First-principles data

DFT-PBEsol run on La3AlC (space group Pm-3m) finished: average DOS within approximately ±0.4 eV of the Fermi level = 0.821 states/eV per atom
HSE03 run on hexagonal SnTe (space group P63/mmc, hexagonal) finished: average DOS within approximately ±0.4 eV of the Fermi level = 0.175 states/eV per atom
DFT (r2SCAN) run on tetragonal Sc2Al2BiSb (space group I4mm, tetragonal) finished: enthalpy of formation = -0.49 eV per atom
DFT (r2SCAN) run on cubic MnFeNiGa (space group F-43m, cubic) finished: average DOS within approximately ±0.2 eV of the Fermi level = 0.573 states/eV per atom, average vF = 2.072 10⁵ m/s, spin polarization near the Fermi level = 63.61 %, maximum local spin moment = 3.202 μB